At the MACE-MPA-0 (machine-learned potential) level, orthorhombic Ni₂PdPt in Cmmm (remark: without LO-TO splitting) shows a highest Γ-point phonon frequency of 246 1/cm.